Simulation summary

When single Sn adatom on a free-standing h-BN monolayer containing a single N vacancy (transition-state structure for through-plane migration across the sheet) is calculated with r2SCAN+rVV10, the deformation energy of the sheet is 7.86 eV.
We ran r2SCAN+rVV10 on Au on In's site in zinc-blende InP (F-43m) and found that its distance from the Au atom to its nearest neighbour, P (charge 0) is 2.41 Å, its displacement of the Au atom from the lattice site (charge 0) is 0.09 Å, its distance from the Au atom to its nearest neighbour, P (charge -1) is 2.42 Å, its displacement of the Au atom from the lattice site (charge -1) is 0.03 Å, its distance from the Au atom to its nearest neighbour, P (charge -2) is 2.42 Å and its displacement of the Au atom from the lattice site (charge -2) is 0.02 Å.
We ran harmonic transition-state theory on r2SCAN+rVV10//rev-vdW-DF2 on the reaction Rh(CH2CHCH2)3* + H* → Rh(CH2CHCH2)2* + CH3CHCH2* on Si-terminated MnP-type RhSi(011) (axes b < a < c) (remark: the same calculation in rev-vdW-DF2 missed its lab check on barriers; the saddle is only one stage's, and another may be higher; the barrier may be too low, as DFT didn't follow the whole path; DFT didn't follow the whole path) and found that its log10 of the forward rate constant in s⁻¹ (200 °C, per site at unit coverages) is 1.2, its log10 of the forward rate constant in s⁻¹ (300 °C, per site at unit coverages) is 3.4, its log10 of the forward rate constant in s⁻¹ (400 °C, per site at unit coverages) is 4.9 and its log10 of the backward rate constant in s⁻¹ (300 °C, per site at unit coverages) is -15.7.
When TiCl4 adsorbed on a full inhibitor layer of acetic acid (bound by AcOH + OH* → C2H3O2* + H2O; 3.4 per nm²), less one molecule per cell, on amorphous SiO2 film surface with an areal OH density of 4.1/nm² (in-plane cell area 1.45 nm²) is calculated with rev-vdW-DF2//r2SCAN+rVV10 (remark: not checked against measurements; one patch of a glass that a learned potential made; the slab has a lower form), the molecular adsorption energy (negative if bound) is -0.67 eV.
We ran r2SCAN on Sb_Ti in anatase TiO2 (#141) (in the q = +1 charge state) (remark: such values missed their lab check) and found that its initial-state O 1s binding-energy shift from the perfect crystal (mean over 6 atoms 2.0 Å from the defect's centre) is 0.25 eV, its initial-state O 1s binding-energy shift from the perfect crystal (one atom 3.9 Å from the defect's centre) is 0.08 eV and its initial-state O 1s binding-energy shift from the perfect crystal (mean over 2 atoms 4.8 Å from the defect's centre) is 0.14 eV.
We ran RPBE ΔSCF on r2SCAN+rVV10 geometries on an N atom (bonded to 2 C and Al; one of 3 alike) of gaseous tris(dimethylamido)aluminium (Al(NMe2)3) (molecule in vacuo) (remark: its lab check passed, but lacked some of these elements) and found that its core-level N 1s binding energy (from the vacuum level, calibrated to one measured line) is 403.37 eV and its core-level N 1s binding-energy shift (relative to N bonded to 3 H in gaseous NH3) is -2.15 eV.
When an F atom (in F3Si; bonded to Si; one of 2 alike) of reacted SiF4 (split into F3Si (on Al, F and O) and F (on Al)) on amorphous Al2O3 with 7.2 F per nm² (coverage 0.90 per nm²) is calculated with r2SCAN on r2SCAN+rVV10 geometries (remark: one small patch, and a learned potential made the glass; the surface is metastable, as it has a lower form; other products may be lower), the Bader charge of F (ground state) is -0.82 e, the Bader charge of F (with the core hole, counting its charge) is 0.01 e, the adsorbate's gain of Bader electrons with the core hole (which overstates the charge transfer) is 0.14 and the range of the initial-state F 1s shifts over the like atoms (highest less lowest) is 0.06 eV.
When the second transition state in the aqueous cleavage of the Ge-Ge bond of GeH2F-GeH3 (a cluster model of germanium) by HF (3 further explicit waters, etchant at 1 mol/L, associative path; at this point: Ge-Ge breaks and H transfer) is calculated with ωB97M-V/SMD//B3LYP-D4, the Ge-Ge Wiberg bond order (bond to the leaving group) is 0.04, the intrinsic atomic orbital charge on the central Ge is 1.31 e and the intrinsic atomic orbital charge on the leaving Ge is -0.21 e.